Computed values

Cd2SnGeAs4 (space group I-42m), +3% shear strain between [110] and [001]; SevenNet-l3i5 (machine-learned potential); E_strained − E_unstrained 1.729 meV/atom; shearing stress 0.658 GPa
trigonal LuBaP2O8 (space group P-3m1, trigonal), -1% biaxial strain parallel to (0001); PET-OMAD-S (machine-learned potential); E_strained − E_unstrained 1.221 meV/atom; average in-plane stress (σ_xx + σ_yy)/2 (tensile > 0) -1.282 GPa